At the r2SCAN-D4//ωB97X-D3(BJ) level, the gas-phase dissociative electron attachment e⁻ + HfCp2Br2 → HfCp2Br + Br⁻ (remark: not checked against measurements) shows a thermochemical onset at 0 K of 0.60 eV.
At the rev-vdW-DF2 level, the Al_3 cluster on H-terminated 4H-SiC(0001) (one H per top-layer Si atom) (most stable structure located, not reacted with the substrate) (remark: the same calculation in r2SCAN+rVV10 missed its lab check) shows a binding energy per atom relative to isolated adatoms (positive = bound) of 0.97 eV, an energy cost of splitting off one atom as an isolated adatom of 1.63 eV, a formation energy per metal atom (reference: bulk metal) of 1.97 eV and a binding energy per atom relative to free atoms (positive = bound) of 1.37 eV.
According to DFT-PBEsol, Ga_i diffusion in B1 MgO (path: the lowest for long-range travel, charge +3) (remark: a rival form or path lies close; not checked against measurements) has an activation volume for migration (positive when the barrier increases with pressure) of 0.7 Å³, a strain derivative of the migration barrier for biaxial strain in the (001) plane (tensile positive), minimum over orientations of -304 meV/%, a highest slope of migration energy vs. tensile biaxial strain in the (001) plane among hop orientations of 138 meV/%, a minimum strain derivative of the migration barrier over orientations, uniaxial stress along [110] (tensile strain positive) of -152 meV/% and a (∂E_m/∂ε)_max over orientations, uniaxial stress along [110], tension positive of 65 meV/%.
At the DFT-r2SCAN level, an In atom (bonded to 5 O and 1 H; to 5 O without the defect; 2.03 Å from the defect) at interstitial H (charge -1; as H on metal; nearest metals Ga at 1.7 Å, In at 2.0 Å, In at 2.4 Å, In at 3.2 Å and Ga at 3.4 Å) in low-density a-InGaZnO4 (ρ = 4.75 g/cm³) (remark: not checked against measurements; a learned potential made the glass; usually not the lowest form at this charge; without the cell's charged background, about 0.2 eV higher per unit of positive charge; with the core hole its sign may differ) shows an In 1s XPS binding energy shift (initial-state approximation) referenced to the mean of all In sites in the defect-free film of -0.30 eV and an initial-state In 1s core-level binding energy shift relative to the same atom in the defect-free structure of -0.42 eV.